{"formula": "Y5Ir2O12(10-1)", "sg": "C2/m", "xc": "r²SCAN", "surface energy [J/m2]": 1.31}
{"formula": "LaAu2Ga2(102)", "sg": "P4/nmm", "xc": "r²SCAN", "surface energy [J/m2]": 1.12}
{"formula": "HfCd7Sb16(010)", "sg": "I222", "xc": "r2SCAN+rVV10", "surface energy [J/m2]": 0.42}
{"formula": "OsBe7Ge8As16(100)", "sg": "P1", "xc": "r²SCAN", "surface energy [J/m2]": 0.75}